Computed values

formula	system	functional	remark	¹⁷O C_Q [MHz]
In-Ga-Zn oxide (amorphous, 2:1:3 metal atomic ratio)	O atom (bonded to 1 In and 4 Zn; to 1 In and 3 Zn without the defect; 3.33 Å from the defect) at interstitial H (charge -1; as a hydroxyl; nearest metals In at 2.3 Å, In at 2.5 Å, Zn at 2.5 Å, Zn at 2.6 Å and Zn at 2.7 Å)	LAK on r2SCAN geometries	such values missed their lab check; a learned potential made the glass; metals trap two of the electrons, and in HSE06 such forms are almost never as stable as charge +1	-1.99
amorphous In-Ga-O with In:Ga = 1:2	O atom (bonded to 2 In and 1 Ga at 1.84 to 2.09 Å), undefected host, quenched structure no. 8	r2SCAN with semicore states	such values missed their lab check; a learned potential made the glass	-4.71